{"compound": "rhombohedral platinum sulfide PtS2", "space_group": "R-3m", "method": "rev-vdW-DF2", "directionally averaged hole effective mass (harmonic mean) [mₑ]": 1.490}
{"compound": "monoclinic Cd5HgS3Te2Se", "space_group": "Cm", "method": "DFT (PBEsol)", "remark": "doubtful: the gap is so narrow that the bands may be inverted", "directionally averaged hole effective mass (harmonic mean) [mₑ]": 0.126}
{"compound": "monoclinic SrZrSbAsO8", "space_group": "Cm", "method": "r2SCAN+rVV10", "remark": "doubtful", "directionally averaged hole effective mass (harmonic mean) [mₑ]": 4.153}
{"compound": "rhombohedral Mg2Cd2S3Te", "space_group": "R3m", "method": "DFT (PBEsol)", "directionally averaged hole effective mass (harmonic mean) [mₑ]": 0.403, "isotropic shear modulus μ (Hill approximation) [GPa]": 15.62, "Young's modulus E in the Hill approximation [GPa]": 42.58, "elastic stiffness coefficient c11 [GPa]": 79.30, "elastic stiffness coefficient c12 [GPa]": 40.62}
{"compound": "hexagonal indium gallium sulfide InGaS2", "space_group": "P6_3mc", "system": "2D slab, 2 layers", "method": "vdW-DF-cx", "remark": "doubtful", "directionally averaged hole effective mass (harmonic mean) [mₑ]": 3.986}
{"compound": "tetragonal silver bismuth fluoride AgBiF4", "space_group": "P4/mmm", "method": "vdW-DF3-opt2", "remark": "doubtful", "directionally averaged hole effective mass (harmonic mean) [mₑ]": 5.637}
{"compound": "trigonal RhTeBr", "space_group": "P3m1", "method": "r2SCAN meta-GGA", "remark": "doubtful", "directionally averaged hole effective mass (harmonic mean) [mₑ]": 1.514}
{"compound": "Pb3O4", "space_group": "P21/c", "method": "r2SCAN+rVV10", "remark": "doubtful", "directionally averaged hole effective mass (harmonic mean) [mₑ]": 1.940}
{"compound": "monoclinic BiAsTe3", "space_group": "P2_1/m", "method": "MS-B86bl", "directionally averaged hole effective mass (harmonic mean) [mₑ]": 0.470}
{"compound": "orthorhombic AgTaSeS2", "space_group": "Cmcm", "method": "r2SCAN meta-GGA", "remark": "doubtful: the gap is so narrow that the bands may be inverted", "directionally averaged hole effective mass (harmonic mean) [mₑ]": 0.327}
{"compound": "HgZnSSe", "space_group": "Cm", "method": "r2SCAN meta-GGA", "directionally averaged hole effective mass (harmonic mean) [mₑ]": 0.197}
{"compound": "monoclinic Pb2Ti4O9ClF", "space_group": "Cm", "method": "r2SCAN meta-GGA", "remark": "doubtful", "directionally averaged hole effective mass (harmonic mean) [mₑ]": 3.719}
{"compound": "monoclinic CsKSr2STe2", "space_group": "Cm", "method": "r2SCAN meta-GGA", "directionally averaged hole effective mass (harmonic mean) [mₑ]": 0.528, "isotropic shear modulus μ (Hill approximation) [GPa]": 6.89, "Young's modulus E in the Hill approximation [GPa]": 18.38, "νH": 0.334, "polycrystalline P-wave velocity [km/s]": 2.726, "transverse sound velocity vt of the polycrystalline aggregate [km/s]": 1.362}
{"compound": "orthorhombic magnesium niobium sulfide MgNb2S4", "space_group": "Pnnm", "method": "r2SCAN meta-GGA", "directionally averaged hole effective mass (harmonic mean) [mₑ]": 0.527}
{"compound": "orthorhombic barium magnesium titanium oxide BaMg2Ti2O7", "space_group": "Cmm2", "method": "DFT (PBEsol)", "remark": "doubtful", "directionally averaged hole effective mass (harmonic mean) [mₑ]": 1.508}
{"compound": "rhombohedral potassium yttrium chloride K3YCl6", "space_group": "R-3", "method": "TM", "remark": "doubtful", "directionally averaged hole effective mass (harmonic mean) [mₑ]": 1.534}